First-principles data

Zr6RuBr15 (space group No. 229) by r2SCAN+rVV10 -> formation energy from the elements -1.51 eV/atom
Ca5Pd4Pt (space group No. 123) by DFT (r2SCAN) -> G 25.2 GPa, modulus of elasticity in tension 66.9 GPa, ν 0.33, D_calc 6.38 g/cc, bulk modulus (K) 64.6 GPa, AU 0.18
TiMnRhSn (space group No. 216) by hybrid DFT (HSE06) -> computed band gap 0.00 eV
Na2CaPuF8 (space group No. 119) by r2SCAN+U -> volume per atom 13.4 Å³/atom
Ba3O2Cl2 (space group No. 12) by r2SCAN+rVV10 shifted to the HSE06 gap -> n(589 nm) at 29° from the a axis 1.74, n (λ = 589 nm, E at 50° to c) 1.77, index of refraction for b-polarized light (589 nm) 1.77
MoO(P2O7) (space group No. 62) by DFT (r2SCAN) -> electron density-of-states effective mass 5.6 m_e, CB effective density of states at room temperature 3.3e+20 cm^-3, spacing of the two lowest CBs 0.00 eV, effective mass of holes 3.0 m_e, mh* (DOS) 5.2 m_e, Nv at room temperature 3e+20 cm^-3
YNi4B (space group No. 191) by DFT (r2SCAN) -> formation energy from the elements -0.46 eV/atom
Ba2Zr3S8 (space group No. 12) by GW (G0W0 from r2SCAN) -> computed Eg (direct) 2.92 eV, quasiparticle residue at the top of the valence band 0.75, Z(CBM) 0.77, computed band gap including spin-orbit coupling 2.73 eV, computed spin-orbit-corrected direct band-gap energy 2.91 eV